First-principles data

According to LAK + Landauer transport, Ti at the (10-12)[1-210] symmetric tilt grain boundary in hcp Ru (substituting for Ru, 5.84 solute atoms per nm²) (remark: the same calculation in r2SCAN missed its lab check on pure metals' clean boundaries; may not be converged) has a specific resistance added to the clean boundary's of 0.125 fΩ m², a specific resistance of 0.675 fΩ m², a mean electron reflection probability of 54.1 % and a Landauer conductance per area of 0.8017 ×10¹⁵ S/m².

According to ωB97X-D3(BJ), gaseous WH⁺ (quintet, cation of: tungsten monohydride) has a W-H distance of 1.687 Å.

At the r2SCAN level, an O atom (bonded to 1 In and 2 Ga; 2.98 Å from the defect) at an O vacancy holding one H (charge -1; as H on metal; the missing O was bonded to 1 Ga and 2 Zn; nearest metals Ga at 1.8 Å, Zn at 2.3 Å, Zn at 2.7 Å, In at 3.1 Å and Ga at 3.8 Å) in amorphous InGaZnO4 with a low mass density of 4.75 g cm⁻³ (remark: such values missed their lab check; a learned potential made the glass; metals trap two of the electrons, and in HSE06 such forms are almost never as stable as charge +1) shows a quadrupole coupling C_Q of ¹⁷O of 4.23 MHz and a field-gradient asymmetry η of 0.70.

At the scalar-relativistic MP2 level, an isolated B⁰–Nb⁰ atom pair (lowest electronic state found, spin-unrestricted) (remark: unlike r2SCAN's) shows a net number of unpaired spins (1.5 Å apart) of 0.00 and a net number of unpaired spins (1.6 Å apart) of 0.00.

According to PBEsol + Boltzmann transport with a constant relaxation time, hexagonal intermetallic LuAgPb (P-62m) (r2SCAN structure) (remark: the same calculation in r2SCAN missed its lab check on Hall coefficients for a constant mean free path; so anisotropic that a polycrystal's value can lie far from the mean) has an ordinary weak-field Hall coefficient at 295 K (negative if electron-like) (field along a) of -21.0 ×10⁻¹⁰ m³/C, an ordinary weak-field Hall coefficient at 295 K (negative if electron-like) (field along c) of 175 ×10⁻¹⁰ m³/C and an ordinary weak-field Hall coefficient at 295 K (negative if electron-like) (averaged over directions) of 44.3 ×10⁻¹⁰ m³/C.

According to transition-state theory on rev-vdW-DF2//r2SCAN+rVV10, the reaction Ru(tmm)(CO)3 → C7H5O3Ru* + H* (by C-H scission; Ru(tmm)(CO)3 = tricarbonyl(trimethylenemethane)ruthenium) at a full inhibitor layer of ethanol (bound by EtOH → C2H5O* + ½ H2; 6.7 per nm²), less one molecule per cell, on bare W(110) (1.48 nm² cell, gas at 10 Pa) (remark: not checked against measurements; assumes that the H is carried off; other bonds change too; the inhibitors move aside, over an unknown barrier; the reference layer relaxed to a lower form; with estimated vibrations) has a log10 of the net rate per site in s⁻¹, ignoring competing reactions (150 °C) of -8.3, a log10 of the net rate per site in s⁻¹, ignoring competing reactions (250 °C) of -7.4 and a log10 of the net rate per site in s⁻¹, ignoring competing reactions (350 °C) of -6.7.

According to r2SCAN+rVV10, the reaction BuSH → C4H9S* + H* (by C-H scission; BuSH = butanethiol) on bare rhodium(111) (0.99 nm² cell) (remark: r2SCAN+rVV10's magnetism here may be an artefact) has a C-H distance at the transition state (a bond that the reaction breaks) of 1.55 Å and a lower bound on the transition state's imaginary frequency of 900 cm-1.

According to optB88-vdW//rev-vdW-DF2, CF3C(O)CC(CF)O adsorbed on Al-terminated theta-CuAl2(001) (remark: the same calculation in rev-vdW-DF2 missed its lab check; the surface itself rearranges; some starts fell apart, so it may be short-lived) has a formation energy (against H2O(g), CH4(g), HF(g) and H2(g)) of 6.84 eV.

According to harmonic transition-state theory on RPBE//rev-vdW-DF2, the reaction SiCl3CH3* → SiCl2CH3* + Cl* on Si-terminated hexagonal MoSi2(10-11) has a log10 of the backward rate constant in s⁻¹ (300 °C, per site at unit coverages) of 0.1 and a log10 of the reaction probability per collision from the gas (300 °C) of -16.4.

According to HSE06 ΔSCF on r2SCAN+rVV10 geometries, a Hf atom (in HfI3; bonded to 3 I, and to 4 N of the surface) of the adsorbed product of the step N-H* + HfI4 → N-HfI3* + HI on β-Si3N4(0001) with 6.0 NH2 and 6.0 NH per nm² (coverage 0.67 per nm²) (remark: not checked against measurements; the product may have lower forms; less sure for a transition metal in a compound) has a core-level Hf 4f7/2 binding-energy shift (relative to Hf bonded to 4 I in gaseous HfI4) of -3.15 eV.

At the B2GP-PLYP-D3(BJ)//ωB97X-D3(BJ) level, dissociative electron ionisation of an isolated MgF(OH) molecule into MgF⁺, neutral OH and 2 outgoing electrons (remark: not checked against measurements) shows a thermochemical threshold energy at 0 K of 12.49 eV.

According to r2SCAN-D4//ωB97X-D3(BJ), the gas-phase dissociative electron attachment e⁻ + GeCl(OEt) → Ge(OEt) + Cl⁻ (remark: not checked against measurements) has a thermochemical threshold energy at 0 K of 0.76 eV.